Simulation summary

MnP-type PtSi, +1% axial strain in the [100] direction
functional: PET-OMAD-S (machine-learned potential)
energy relative to the unstrained structure: 0.614 meV atom⁻¹
axial stress under uniaxial loading (tensile positive): 1.318 GPa

HfZrO4 (space group No. 115), +6.75% shear, axes [001] and [110]
functional: PBEsol
energy relative to the unstrained structure: 4.973 meV atom⁻¹
shear stress component: 2.210 GPa

FePt2Ni (space group Cmmm), +2% biaxial strain in the (001) plane
functional: CHGNet 0.3.0 (machine-learned potential)
energy relative to the unstrained structure: 3.067 meV atom⁻¹
avg. in-plane stress (+ = tension): 1.969 GPa

In5GaBi6 (space group No. 115), (100) biaxial strain, ε = -0.75%
functional: PET-OMAD-S (machine-learned potential)
energy relative to the unstrained structure: 0.396 meV atom⁻¹
avg. in-plane stress (+ = tension): -0.270 GPa

MgZnSe2 (space group No. 160), uniaxially strained by +1.5% along [11-20], zero transverse strain
functional: PET-OMat-S+D3(BJ) (machine-learned potential)
energy relative to the unstrained structure: 1.477 meV atom⁻¹
axial stress under uniaxial loading (tensile positive): 1.275 GPa

InAlN2 (space group No. 156), (11-20) biaxial strain, ε = -2%
functional: PBE
energy relative to the unstrained structure: 9.965 meV atom⁻¹
avg. in-plane stress (+ = tension): -5.963 GPa

Pb3ZrTi2O9 (space group P4mm), +3% biaxial strain in the (001) plane, other dimensions held
functional: SevenNet-l3i5 (machine-learned potential)
remark: doubtful: it relaxed to a cell whose proportions differ from the given one's by over 8%
energy relative to the unstrained structure: 18.85 meV atom⁻¹
avg. in-plane stress (+ = tension): 6.445 GPa

Co7Cu3 (space group No. 38), +1% axial strain in the [010] direction
functional: PET-OMat-S (machine-learned potential)
energy relative to the unstrained structure: 0.738 meV atom⁻¹
axial stress under uniaxial loading (tensile positive): 2.069 GPa

hexagonal YAlO3, uniaxially strained by -2.4% along [1-100], zero transverse strain
functional: MACE-MPA-0+D3(BJ) (machine-learned potential)
energy relative to the unstrained structure: 5.266 meV atom⁻¹
axial stress under uniaxial loading (tensile positive): -6.024 GPa

PbAl2ZrO6 (space group No. 44), (010) biaxial strain, ε = -3%
functional: PBEsol
energy relative to the unstrained structure: 19.93 meV atom⁻¹
avg. in-plane stress (+ = tension): -10.30 GPa

W2MoSi6 (space group C222), +0.75% biaxial strain in the (001) plane
functional: MACE-MPA-0 (machine-learned potential)
energy relative to the unstrained structure: 2.421 meV atom⁻¹
avg. in-plane stress (+ = tension): 3.775 GPa

Hf3ZrO8 (space group No. 115), (100) biaxial strain, ε = -2%
functional: PET-MAD-S 1.6 (machine-learned potential)
energy relative to the unstrained structure: 9.004 meV atom⁻¹
avg. in-plane stress (+ = tension): -6.779 GPa